Calculated properties

Crystal; System; Method; Remark; Arrhenius activation energy of the reaction from the adsorbed state (250 °C) [eV]; Log10 of the rate constant of the reaction from the adsorbed state in s⁻¹ (250 °C); Log10 of the reverse rate constant in s⁻¹ (250 °C); Log10 of the reaction probability per collision (250 °C)
a-HfO2 with a surface OH coverage of 6.7 per nm²; "reaction [C7H7N]H* + Hf(NMe2)4 → [C7H7N]Hf(NMe2)3* + HNMe2 (Hf(NMe2)4 = tetrakis(dimethylamido)hafnium) at a full inhibitor layer of p-toluidine (bound by toluidine + OH* → C7H8N* + H2O; 4.2 per nm²), less one molecule per cell,, 1.19 nm² periodic slab, gas held at 10 Pa"; transition-state theory on ωB97M-V//r2SCAN+rVV10; "not checked against measurements; an unconfirmed saddle; one patch of a glass that a learned potential made; other bonds change too; with estimated vibrations"; 1.99; -10.1; 7.7; -19.5